Simulation summary

crystal, case, method, remark, energy of the transition state relative to the gas-phase reactant [eV]
"loss of one F atom from adsorbed MoF6 to the Mo(321) surface, leaving MoF5* and F*, at a CO precoverage of 7.2 per nm²", 1.11 nm² cell, rev-vdW-DF2, "this method missed its lab check on clean surfaces' barriers; the layer rearranges into a higher form than its reference, and a lower one may exist", -1.66